First-principles data

r2SCAN+D3(BJ) predicts that SbP3O4F4 [P1] (at the lattice parameters of AsP3O4F4) has a calculated bandgap of 3.9 eV.

HSE gives Ga3AsSb2 [P3m1] (on the lattice of Al3AsSb2) a calculated bandgap of 0.0 eV.